Simulation summary

crystal	system	theory	remark	result
amorphous InGaZnO4 (cooled at 270 K/ps)	Ga atom (bonded to 4 O; 3.91 Å from the defect) at an O vacancy holding one H (charge -1; as H on metal; the missing O was bonded to 2 In, 1 Ga and 1 Zn; nearest metals Ga at 1.8 Å, Zn at 1.9 Å, In at 2.3 Å, In at 3.5 Å and In at 3.6 Å)	r²SCAN	not checked against measurements; a learned potential made the glass; metals trap two of the electrons, and in HSE06 such forms are almost never as stable as charge +1; includes a lasting rearrangement of the glass; without the cell's charged background, about 0.2 eV higher per unit of positive charge; with the core hole its sign may differ	initial-state Ga 1s core-level shift (CLS) from the mean Ga binding energy in the defect-free film -0.24 eV; initial-state ΔBE(Ga 1s) vs. the same atom without the defect -0.21 eV
a-Ga2O3	Ga atom (with a share of the trapped electrons; neighbours O at 1.92, 1.98, 2.00 and 2.05 Å; nearest metal Ga at 2.63 Å; 1.58 Å from the defect) at an O vacancy (charge 0; the missing O was bonded to 3 Ga; nearest metals Ga at 1.5 Å, Ga at 1.6 Å, Ga at 2.5 Å, Ga at 3.3 Å and Ga at 3.3 Å)	r²SCAN	not checked against measurements; a learned potential made the glass; with the core hole its sign may differ	initial-state Ga 1s core-level shift (CLS) from the mean Ga binding energy in the defect-free film -0.01 eV; initial-state ΔBE(Ga 1s) vs. the same atom without the defect 0.21 eV
amorphous In-Ga oxide (In:Ga = 1:1)	Ga atom (with a share of the trapped electrons; neighbours O at 1.86, 1.88 and 2.01 Å; nearest metal In at 2.70 Å; 1.6 Å from the defect) at an O vacancy (charge 0; the missing O was bonded to 1 In and 2 Ga; nearest metals Ga at 1.6 Å, In at 1.6 Å, Ga at 2.7 Å, Ga at 3.0 Å and In at 3.2 Å)	r²SCAN	not checked against measurements; a learned potential made the glass; with the core hole its sign may differ	initial-state Ga 1s core-level shift (CLS) from the mean Ga binding energy in the defect-free film -0.33 eV; initial-state ΔBE(Ga 1s) vs. the same atom without the defect -0.05 eV
amorphous phase of In-Ga-Zn-O with 2:3:1 cation stoichiometry	Ga atom (bonded to 4 O; to 5 O without the defect; 2.24 Å from the defect) at an O vacancy holding one H (charge +1; as H on metal; the missing O was bonded to 1 In, 2 Ga and 1 Zn; nearest metals Ga at 2.0 Å, Ga at 2.2 Å, Zn at 2.2 Å, In at 2.6 Å and Ga at 2.9 Å)	r²SCAN	not checked against measurements; a learned potential made the glass; includes a lasting rearrangement of the glass; without the cell's charged background, about 0.2 eV higher per unit of positive charge; with the core hole its sign may differ	initial-state Ga 1s core-level shift (CLS) from the mean Ga binding energy in the defect-free film 0.73 eV; initial-state ΔBE(Ga 1s) vs. the same atom without the defect 0.69 eV
amorphous phase of In-Ga-Zn-O with 2:1:2 cation stoichiometry	Ga atom (bonded to 4 O; 3.10 Å from the defect) at interstitial H (charge -1; as a hydroxyl; nearest metals Zn at 2.5 Å, In at 2.6 Å, Ga at 2.6 Å, Zn at 2.6 Å and Zn at 2.7 Å)	r²SCAN	not checked against measurements; a learned potential made the glass; it may ionize in a larger cell; metals trap two of the electrons, and in HSE06 such forms are almost never as stable as charge +1; without the cell's charged background, about 0.2 eV higher per unit of positive charge; with the core hole its sign may differ	initial-state Ga 1s core-level shift (CLS) from the mean Ga binding energy in the defect-free film 0.00 eV; initial-state ΔBE(Ga 1s) vs. the same atom without the defect 0.02 eV
amorphous phase of In-Ga-Zn-O with 4:1:1 cation stoichiometry	Ga atom (with a share of the trapped electrons; neighbours O at 1.88, 1.89 and 1.98 Å; nearest metal In at 2.66 Å; 1.42 Å from the defect) at an O vacancy (charge 0; the missing O was bonded to 1 In and 2 Ga; nearest metals Ga at 1.4 Å, In at 1.9 Å, Ga at 2.0 Å, In at 3.5 Å and In at 3.6 Å)	r²SCAN	not checked against measurements; a learned potential made the glass; with the core hole its sign may differ	initial-state Ga 1s core-level shift (CLS) from the mean Ga binding energy in the defect-free film 0.23 eV; initial-state ΔBE(Ga 1s) vs. the same atom without the defect 0.39 eV
amorphous Ga-Zn oxide (Ga:Zn = 1:2)	Ga atom (bonded to 4 O; 3.84 Å from the defect) at an O vacancy (charge 0; the missing O was bonded to 2 Ga and 2 Zn; nearest metals Ga at 1.6 Å, Ga at 1.7 Å, Zn at 2.6 Å, Zn at 2.8 Å and Zn at 3.3 Å)	r²SCAN	not checked against measurements; a learned potential made the glass; includes a lasting rearrangement of the glass; with the core hole its sign may differ	initial-state Ga 1s core-level shift (CLS) from the mean Ga binding energy in the defect-free film -0.34 eV; initial-state ΔBE(Ga 1s) vs. the same atom without the defect -0.44 eV
amorphous phase of In-Ga-Zn-O with 1:4:1 cation stoichiometry	Ga atom (bonded to 4 O; 3.53 Å from the defect) at an O vacancy (charge +2; the missing O was bonded to 1 In and 2 Ga; nearest metals Ga at 2.4 Å, In at 2.5 Å, Ga at 2.9 Å, Ga at 2.9 Å and Ga at 3.3 Å)	r²SCAN	not checked against measurements; a learned potential made the glass; without the cell's charged background, about 0.2 eV higher per unit of positive charge; with the core hole its sign may differ	initial-state Ga 1s core-level shift (CLS) from the mean Ga binding energy in the defect-free film -0.11 eV; initial-state ΔBE(Ga 1s) vs. the same atom without the defect 0.20 eV
amorphous phase of In-Ga-Zn-O with 1:2:1 cation stoichiometry	Ga atom (bonded to 4 O; 2.43 Å from the defect) at interstitial H (charge -1; as H on metal; nearest metals Ga at 1.6 Å, Ga at 2.4 Å, Ga at 2.7 Å, Ga at 2.8 Å and Zn at 3.4 Å)	r²SCAN	not checked against measurements; a learned potential made the glass; usually not the lowest form at this charge; without the cell's charged background, about 0.2 eV higher per unit of positive charge; with the core hole its sign may differ	initial-state Ga 1s core-level shift (CLS) from the mean Ga binding energy in the defect-free film 0.12 eV; initial-state ΔBE(Ga 1s) vs. the same atom without the defect -0.04 eV
amorphous In-Ga oxide (In:Ga = 3:1)	Ga atom (bonded to 5 O; 3.24 Å from the defect) at interstitial H (charge -1; as H on metal; nearest metals In at 1.7 Å, Ga at 2.3 Å, In at 3.0 Å, Ga at 3.2 Å and Ga at 3.2 Å)	r²SCAN	not checked against measurements; a learned potential made the glass; the structure isn't a minimum in HSE06; usually not the lowest form at this charge; includes a lasting rearrangement of the glass; without the cell's charged background, about 0.2 eV higher per unit of positive charge; with the core hole its sign may differ	initial-state Ga 1s core-level shift (CLS) from the mean Ga binding energy in the defect-free film -0.05 eV; initial-state ΔBE(Ga 1s) vs. the same atom without the defect 0.26 eV
amorphous phase of In-Ga-Zn-O with 4:2:3 cation stoichiometry	Ga atom (neighbours O at 1.82, 1.84, 1.86 and 1.89 Å; nearest metal Ga at 2.94 Å), defect-free, quenched sample 6	r²SCAN	not checked against measurements; a learned potential made the glass	initial-state Ga 1s core-level shift (CLS) from the mean Ga binding energy in the defect-free film 0.10 eV
amorphous Ga-Zn-O with Ga:Zn = 1:1	Ga atom (bonded to 5 O; 2.39 Å from the defect) at interstitial H (charge -1; as a hydroxyl; nearest metals Ga at 2.4 Å, Zn at 2.4 Å, Ga at 2.7 Å, Ga at 2.8 Å and Ga at 2.8 Å)	r²SCAN	not checked against measurements; a learned potential made the glass; metals trap two of the electrons, and in HSE06 such forms are almost never as stable as charge +1; includes a lasting rearrangement of the glass; without the cell's charged background, about 0.2 eV higher per unit of positive charge; with the core hole its sign may differ	initial-state Ga 1s core-level shift (CLS) from the mean Ga binding energy in the defect-free film 0.25 eV; initial-state ΔBE(Ga 1s) vs. the same atom without the defect -0.03 eV
amorphous Ga-Zn-O with Ga:Zn = 1:5	Ga atom (bonded to 4 O; 3.26 Å from the defect) at an O vacancy (charge 0; the missing O was bonded to 1 Ga and 2 Zn; nearest metals Ga at 1.6 Å, Zn at 1.6 Å, Zn at 1.7 Å, Zn at 3.2 Å and Ga at 3.3 Å)	r²SCAN	not checked against measurements; a learned potential made the glass; with the core hole its sign may differ	initial-state Ga 1s core-level shift (CLS) from the mean Ga binding energy in the defect-free film 0.18 eV; initial-state ΔBE(Ga 1s) vs. the same atom without the defect 0.05 eV
amorphous In-Ga-Zn oxide (In:Ga:Zn = 2:1:3)	Ga atom (bonded to 4 O; 3.20 Å from the defect) at an O vacancy holding one H (charge -1; as H on metal; the missing O was bonded to 2 In, 1 Ga and 1 Zn; nearest metals In at 2.1 Å, Zn at 2.1 Å, Ga at 2.1 Å, In at 2.2 Å and Zn at 3.3 Å)	r²SCAN	not checked against measurements; a learned potential made the glass; metals trap two of the electrons, and in HSE06 such forms are almost never as stable as charge +1; includes a lasting rearrangement of the glass; without the cell's charged background, about 0.2 eV higher per unit of positive charge; with the core hole its sign may differ	initial-state Ga 1s core-level shift (CLS) from the mean Ga binding energy in the defect-free film 0.13 eV; initial-state ΔBE(Ga 1s) vs. the same atom without the defect 0.26 eV
amorphous In-Ga-Zn oxide (In:Ga:Zn = 1:3:2)	Ga atom (bonded to 4 O; 2.39 Å from the defect) at interstitial H (charge +1; as a hydroxyl; nearest metals Ga at 2.4 Å, Ga at 2.5 Å, Ga at 2.5 Å, Ga at 2.7 Å and In at 3.2 Å)	r²SCAN	not checked against measurements; a learned potential made the glass; without the cell's charged background, about 0.2 eV higher per unit of positive charge; with the core hole its sign may differ	initial-state Ga 1s core-level shift (CLS) from the mean Ga binding energy in the defect-free film -0.11 eV; initial-state ΔBE(Ga 1s) vs. the same atom without the defect 0.41 eV
amorphous phase of In-Ga-Zn-O with 1:1:2 cation stoichiometry	Ga atom (bonded to 4 O; 2.91 Å from the defect) at interstitial H (charge +1; as a hydroxyl; nearest metals In at 2.5 Å, Zn at 2.5 Å, Zn at 2.5 Å, Ga at 2.9 Å and In at 3.2 Å)	r²SCAN	not checked against measurements; a learned potential made the glass; without the cell's charged background, about 0.2 eV higher per unit of positive charge; with the core hole its sign may differ	initial-state Ga 1s core-level shift (CLS) from the mean Ga binding energy in the defect-free film -0.11 eV; initial-state ΔBE(Ga 1s) vs. the same atom without the defect -0.01 eV
amorphous phase of In-Ga-Zn-O with 2:2:1 cation stoichiometry	Ga atom (bonded to 4 O; 3.80 Å from the defect) at interstitial H (charge +1; as a hydroxyl; nearest metals Zn at 2.4 Å, Zn at 2.6 Å, In at 2.7 Å, In at 2.7 Å and In at 2.8 Å)	r²SCAN	not checked against measurements; a learned potential made the glass; without the cell's charged background, about 0.2 eV higher per unit of positive charge; with the core hole its sign may differ	initial-state Ga 1s core-level shift (CLS) from the mean Ga binding energy in the defect-free film 0.14 eV; initial-state ΔBE(Ga 1s) vs. the same atom without the defect -0.07 eV
amorphous In-Ga oxide (In:Ga = 1:5)	Ga atom (bonded to 5 O; to 6 O without the defect; 2.33 Å from the defect) at an O vacancy holding one H (charge +1; as H on metal; the missing O was bonded to 1 In and 2 Ga; nearest metals Ga at 1.8 Å, In at 2.2 Å, Ga at 2.3 Å, Ga at 3.4 Å and Ga at 3.7 Å)	r²SCAN	not checked against measurements; a learned potential made the glass; without the cell's charged background, about 0.2 eV higher per unit of positive charge; with the core hole its sign may differ	initial-state Ga 1s core-level shift (CLS) from the mean Ga binding energy in the defect-free film -0.11 eV; initial-state ΔBE(Ga 1s) vs. the same atom without the defect 0.03 eV
amorphous phase of In-Ga-Zn-O with 1:3:6 cation stoichiometry	Ga atom (bonded to 4 O; 3.81 Å from the defect) at an O vacancy holding one H (charge +1; as H on metal; the missing O was bonded to 1 Ga and 2 Zn; nearest metals Ga at 1.8 Å, Zn at 1.9 Å, Zn at 2.3 Å, Zn at 2.6 Å and Ga at 3.3 Å)	r²SCAN	not checked against measurements; a learned potential made the glass; without the cell's charged background, about 0.2 eV higher per unit of positive charge; with the core hole its sign may differ	initial-state Ga 1s core-level shift (CLS) from the mean Ga binding energy in the defect-free film 0.34 eV; initial-state ΔBE(Ga 1s) vs. the same atom without the defect 0.29 eV
amorphous phase of In-Ga-Zn-O with 5:1:3 cation stoichiometry	Ga atom (bonded to 5 O; 3.26 Å from the defect) at interstitial H (charge +1; as a hydroxyl; nearest metals In at 2.5 Å, In at 2.7 Å, Zn at 2.8 Å, In at 2.9 Å and In at 3.0 Å)	r²SCAN	not checked against measurements; a learned potential made the glass; without the cell's charged background, about 0.2 eV higher per unit of positive charge; with the core hole its sign may differ	initial-state Ga 1s core-level shift (CLS) from the mean Ga binding energy in the defect-free film 0.23 eV; initial-state ΔBE(Ga 1s) vs. the same atom without the defect 0.02 eV
amorphous Ga-Zn-O with Ga:Zn = 2:1	Ga atom (bonded to 4 O; 3.92 Å from the defect) at interstitial H (charge -1; as a hydroxyl; nearest metals Ga at 2.4 Å, Zn at 2.4 Å, Ga at 2.7 Å, Ga at 2.9 Å and Ga at 2.9 Å)	r²SCAN	not checked against measurements; a learned potential made the glass; metals trap two of the electrons, and in HSE06 such forms are almost never as stable as charge +1; includes a lasting rearrangement of the glass; without the cell's charged background, about 0.2 eV higher per unit of positive charge; with the core hole its sign may differ	initial-state Ga 1s core-level shift (CLS) from the mean Ga binding energy in the defect-free film 0.41 eV; initial-state ΔBE(Ga 1s) vs. the same atom without the defect 0.26 eV
amorphous In-Ga oxide (In:Ga = 2:1)	Ga atom (neighbours O at 1.82, 1.82, 1.83 and 1.95 Å; nearest metal In at 3.08 Å), defect-free, quenched sample 2	r²SCAN	not checked against measurements; a learned potential made the glass	initial-state Ga 1s core-level shift (CLS) from the mean Ga binding energy in the defect-free film -0.02 eV
amorphous phase of In-Ga-Zn-O with 1:1:4 cation stoichiometry	Ga atom (neighbours O at 1.83, 1.85 and 1.87 Å; H at 1.61 Å; nearest metal Zn at 2.87 Å; 1.61 Å from the defect) at an O vacancy holding two H (charge 0; as two H on metals; the missing O was bonded to 2 Ga and 1 Zn; nearest metals Zn at 1.9 Å, Ga at 1.9 Å, Ga at 2.1 Å, Ga at 3.0 Å and Ga at 3.1 Å)	r²SCAN	not checked against measurements; a learned potential made the glass; includes a lasting rearrangement of the glass; with the core hole its sign may differ	initial-state Ga 1s core-level shift (CLS) from the mean Ga binding energy in the defect-free film 0.27 eV; initial-state ΔBE(Ga 1s) vs. the same atom without the defect 0.43 eV